DFT results

[r2SCAN meta-GGA] monoclinic Ag₂Cu₃Al [No. 10], (110) surface, 9.4-Å-thick slab: electron work function = 4.5 eV